{"compound": "CoCl2(10-14) with one added CoCl2 unit", "system": "reaction Co* + 2 Cl* + H2(g) → CoHCl(g) + HCl(g) at the added Co atom (originally bonded to 4 Cl), 1.49 nm² cell", "method": "rev-vdW-DF2//r2SCAN+rVV10", "remark": "r2SCAN+rVV10 missed its lab check on which materials etch; a structure isn't fully relaxed", "overall reaction energy per atom removed [eV]": 2.97}